DFT (r2SCAN) run on AgAuBr2F3 (P-1) finished: net spin moment = 0.00 Bohr magnetons per atom
DFT (r2SCAN) run on cubic Rb2AsF6 (Fm-3m, cubic) finished: net spin moment = 0.00 Bohr magnetons per atom